Simulation summary

| Compound | Symmetry | System | Theory | γ_surf [J/m²] |
|---|---|---|---|---|
| VPd3 | P63/mmc | (0001) surface, 8.8 Å film | SevenNet-l3i5 (machine-learned potential) | 1.15 |